the reaction of adsorbed Si$_3$H$_8$ with adsorbed Cl to form adsorbed SiH$_3$SiH$_2$SiH$_2$ and HCl on the Si-terminated (210) surface of TiSi (lattice constants b < c < a) was studied in RPBE//rev-vdW-DF2 (remark: an adsorbate has partly split; a lower path, on which other bonds change too, may exist), where its activation barrier from the separately adsorbed reactants equals 1.57 eV.
the step from cyclo[C(CHCH)CHCHCHCHCH]* and O* (initial state) to cyclo[C(CHC)CHCHCHCHCH]* and OH* (final state) on the Ru(10$\bar{1}$5) facet was studied in rev-vdW-DF2 (remark: this method missed its lab check), where its activation barrier from the separately adsorbed reactants equals 1.24 eV.
Within r²SCAN+rVV10//rev-vdW-DF2, Ir(CH$_2$CHCH$_2$)$_2$* + O* → Ir(CH$_2$CHCH$_2$)(CH$_2$CCH$_2$)* + OH* on Ir(111) (remark: the same calculation in rev-vdW-DF2 missed its lab check; the barrier may be far too high, as the path may not begin at the reactant's lowest pose) is found to have an activation barrier from the separately adsorbed reactants of 1.57 eV.
the reaction NH2* + O* → NH* + OH* on Mo/N-terminated β-Mo2N(001) was studied in optB88-vdW//rev-vdW-DF2 (remark: the same calculation in rev-vdW-DF2 missed its lab check), where its activation barrier from the separately adsorbed reactants equals 1.06 eV.
Within optB88-vdW//rev-vdW-DF2, amidinate-to-amidine conversion on Co(0001) (iPr-amd* + CH$_3$OH* → HiPr-amd* + CH$_3$O*) (HiPr-amd: N,N'-diisopropylacetamidine, iPr-amd: N,N'-diisopropylacetamidinate) (remark: the same calculation in rev-vdW-DF2 missed its lab check) is found to have an activation barrier from the separately adsorbed reactants of 0.42 eV.
Within rev-vdW-DF2, Al(N(CH$_3$)$_2$)3* + TaBr$_5$* → Al(N(CH$_3$)$_2$)3Br* + TaBr$_4$* on the Al-terminated Al$_3$Ta(110) surface (remark: this method missed its lab check) is found to have an activation barrier from the separately adsorbed reactants of 1.13 eV.
Within optB88-vdW//rev-vdW-DF2, the Mo(110) surface reaction step MoOCl$_3$(s) + AlH$_3$(s) → AlH$_3$Cl(s) + MoOCl$_2$(s), with (s) denoting an adsorbed surface species (remark: the same calculation in rev-vdW-DF2 missed its lab check; only an estimate, as no saddle converged; further bonds break past the saddle) is found to have an activation barrier from the separately adsorbed reactants of 0.93 eV.
Within RPBE//rev-vdW-DF2, the reaction Al(CH3)* + H* → Al* + CH4* on W(110) is found to have an activation barrier from the separately adsorbed reactants of 2.04 eV.